Within r²SCAN, orthorhombic intermetallic MnFeCo2Ni4 [Pmm2, orthorhombic] is found to have a density of states within about 0.2 eV of the Fermi level of 0.614 states/eV per atom, a spin polarisation near the Fermi level of -54.29 % and a largest spin moment on one atom of 3.501 μB.
Within mTASK, orthorhombic PbAg2GeO4 [I222, orthorhombic] (at 4 gigapascals) is found to have a mean electron effective mass of 0.69 electron masses.